HSE06 predicts that the V_O-H_i complex in α-Al2O3 (space group R-3c) has a trap level Et − Ev (-/3-) of 7.80 eV and a trap depth Ec − Et (-/3-) of 0.30 eV. HSE06 predicts that a H_i center in Y2ZnSe4 spinel (remark: further charges may be stable) has a trap level Et − Ev (+/-) of 1.04 eV and a trap depth Ec − Et (+/-) of 0.02 eV. r²SCAN with HSE06 band edges gives Zn on Zr's site in Bi2ZnZrO6 (space group R3) (remark: further charges may be stable) a trap level Et − Ev (2+/2-) of 1.05 eV and a trap depth Ec − Et (2+/2-) of 3.21 eV. DD-RSH-CAM gives a Li_Ca center in CaMg2Bi2 (space group P-3m1) a trap level Et − Ev (0/-) of 0.01 eV and a trap depth Ec − Et (0/-) of 1.19 eV. r²SCAN with HSE06 band edges predicts that a Mg_Li center in K2LiAlP2 (space group Ibam) (remark: further charges may be stable) has a trap level Et − Ev (+/0) of 2.56 eV and a trap depth Ec − Et (+/0) of 0.08 eV. HSE06 predicts that an O_i center in Ba2PtZrO6 (space group Fm-3m) (remark: further charges may be stable) has a trap level Et − Ev (0/2-) of 2.70 eV and a trap depth Ec − Et (0/2-) of 0.61 eV. r²SCAN predicts that Hf on Si's site next to interstitial O in alpha-quartz SiO2 (space group P3221) (remark: Hf_Si–O_i(+1) is lower with its parts further apart) has a trap level Et − Ev (2+/+) of 0.38 eV and a trap level Et − Ev (+/0) of 0.48 eV. r²SCAN+rVV10 with HSE06 band edges predicts that a Tb_Zn center in Zn4TeSe3 (space group P-43m) (remark: 4f levels left out) has a trap level Et − Ev (+/0) of 2.11 eV and a trap depth Ec − Et (+/0) of 0.02 eV. HSE06 gives Si on Ga's site in GaAl2P3 (space group Cc) a trap level Et − Ev (+/0) of 2.24 eV and a trap depth Ec − Et (+/0) of 0.05 eV. HSE06 predicts that F on O's site in Rb2Cd(SeO3)2 (space group R-3m) has a trap level Et − Ev (+/0) of 2.61 eV, a trap depth Ec − Et (+/0) of 2.84 eV, a trap level Et − Ev (0/-) of 3.53 eV and a trap depth Ec − Et (0/-) of 1.92 eV. HSE06 gives a Te_As center in orthorhombic SiAs2 (4h position, fractional coordinates 0.1, 0.61, 0.5) (remark: further charges may be stable) a trap level Et − Ev (+/0) of 1.10 eV and a trap depth Ec − Et (+/0) of 0.39 eV. HSE06 predicts that a Cl_O center in Mg3TeO6 (space group R3) (9b (0.05, 0.37, 0.28)) has a trap level Et − Ev (+/0) of 4.00 eV, a trap depth Ec − Et (+/0) of 1.04 eV, a trap level Et − Ev (0/-) of 4.15 eV and a trap depth Ec − Et (0/-) of 0.89 eV. HSE06 gives the F_O-W_In complex in InGaZnO4 (space group P2/m) (long-range-ordered alloy) a trap level Et − Ev (3+/2+) of 2.43 eV and a trap depth Ec − Et (3+/2+) of 0.56 eV. HSE06 predicts that an In_Cd center in Cu2CdSnSe2S2 (space group Fmm2) has a trap level Et − Ev (+/0) of 0.86 eV and a trap depth Ec − Et (+/0) of 0.00 eV. r²SCAN predicts that the O_C-Sn_C complex in cubic diamond (C) has a trap level Et − Ev (2+/+) of -0.43 eV, a trap level Et − Ev (+/0) of 1.13 eV, a trap level Et − Ev (0/-) of 2.74 eV and a trap level Et − Ev (-/2-) of 3.83 eV. HSE06 gives an In_Cd center in MgCdSe2 (space group R3m) (remark: further charges may be stable) a trap level Et − Ev (+/0) of 2.27 eV and a trap depth Ec − Et (+/0) of 0.04 eV. r²SCAN with HSE06 band edges gives a N_Al center in 4H-AlN (position 2a, x/a = 0, y/b = 0, z/c = 0) (remark: further charges may be stable) a trap level Et − Ev (-/2-) of 3.88 eV and a trap depth Ec − Et (-/2-) of 1.43 eV. r²SCAN predicts that the S_C-Sc_Si complex in 4H-SiC (remark: at or just beyond a band edge in HSE06) has a trap level Et − Ev (+/-) of 2.78 eV. HSE06 predicts that the Mn_Ga-Si_Ga complex in GaN has a trap level Et − Ev (2+/+) of 0.42 eV, a trap depth Ec − Et (2+/+) of 2.78 eV, a trap level Et − Ev (+/0) of 1.19 eV and a trap depth Ec − Et (+/0) of 2.00 eV. HSE06 predicts that a Tm_Zn center in MgZnSeS (space group P3m1) (remark: 4f levels left out) has a trap level Et − Ev (+/0) of 2.81 eV and a trap depth Ec − Et (+/0) of 0.04 eV. r²SCAN with HSE06 band edges gives a S_i center in Zn3TeS2 (space group Cc) (remark: further charges may be stable) a trap level Et − Ev (2+/0) of 0.28 eV, a trap depth Ec − Et (2+/0) of 2.30 eV, a trap level Et − Ev (0/2-) of 2.09 eV and a trap depth Ec − Et (0/2-) of 0.48 eV. PBE0 predicts that the F_O-Ti_Zr complex in monoclinic ZrO2 has a trap level Et − Ev (+/0) of 3.77 eV and a trap level Et − Ev (0/-) of 5.20 eV. r²SCAN with HSE06 band edges gives a H_i center in fresnoite (Ba2TiSi2O8) a trap level Et − Ev (+/-) of 4.23 eV and a trap depth Ec − Et (+/-) of 1.62 eV. DD-RSH-CAM predicts that a N_i center in Li3AlN2 (space group Ia-3) has a trap level Et − Ev (-/3-) of 5.12 eV and a trap depth Ec − Et (-/3-) of 0.04 eV. HSE06 gives a V_Ba center in Ba4MgSi2N6 (space group Fddd) (on the 16g position, fractional coordinates 0.12, 0.12, 0.47) (remark: further charges may be stable) a trap level Et − Ev (-/2-) of 0.57 eV and a trap depth Ec − Et (-/2-) of 1.99 eV. DD-RSH-CAM predicts that a Cu_Zr center in NaCuZrS3 (space group Cmcm) has a trap level Et − Ev (2-/3-) of 1.68 eV and a trap depth Ec − Et (2-/3-) of 0.06 eV. r²SCAN with HSE06 band edges gives Fr vacancy in Fr3Lu(PO4)2 (space group P-3m1) (site 2d at 1/3 2/3 0.23) (remark: further charges may be stable) a trap level Et − Ev (0/-) of 1.32 eV and a trap depth Ec − Et (0/-) of 4.76 eV. r²SCAN with HSE06 band edges predicts that Si on Zn's site in chalcopyrite ZnSiAs2 (space group I-42d) has a trap level Et − Ev (2+/+) of 1.00 eV, a trap depth Ec − Et (2+/+) of 0.77 eV, a trap level Et − Ev (+/0) of 1.27 eV and a trap depth Ec − Et (+/0) of 0.50 eV. r²SCAN+rVV10 with HSE06 band edges predicts that a Ni_Zr center in 1T-ZrS2 (space group P-3m1) (remark: further charges may be stable) has a trap level Et − Ev (0/-) of 0.79 eV, a trap depth Ec − Et (0/-) of 0.89 eV, a trap level Et − Ev (-/2-) of 1.08 eV and a trap depth Ec − Et (-/2-) of 0.59 eV. r²SCAN gives C on N's site in h-BN (space group P63/mmc) a trap level Et − Ev (+/0) of -0.17 eV and a trap level Et − Ev (0/-) of 1.93 eV. DD-RSH-CAM predicts that a V_S center in Mg2SeS (space group P3m1) has a trap level Et − Ev (2+/0) of 2.90 eV, a trap depth Ec − Et (2+/0) of 1.93 eV, a trap level Et − Ev (0/-) of 4.63 eV and a trap depth Ec − Et (0/-) of 0.20 eV. DD-RSH-CAM predicts that a H_i center in Cu2SiTe3 (space group Cc) has a trap level Et − Ev (0/-) of 0.03 eV and a trap depth Ec − Et (0/-) of 0.92 eV.